Calculated properties

| Compound | Space group | Theory | Result |
|---|---|---|---|
| BiXeF9 | P-1, #2 | r2SCAN+rVV10 | elastic constant (C45) -2.4 GPa; elastic constant (C46) -0.3 GPa; elastic constant (C56) -1.6 GPa |
| In2Ir3Zr2 | R-3m, #166 | r²SCAN | states at the Fermi level 0.27 per eV per atom |
| SnCa4Te5 | I4/mmm, #139 | r2SCAN+rVV10 | elastic constant (C11) 78.2 GPa; elastic constant (C12) 37.8 GPa; elastic constant (C13) 12.5 GPa; elastic constant (C33) 101 GPa; elastic constant (C44) 18.0 GPa; elastic constant (C66) 46.2 GPa |
| SnGaO2Cl | P21/m, #11 | HSE | theoretical band gap 3.99 eV |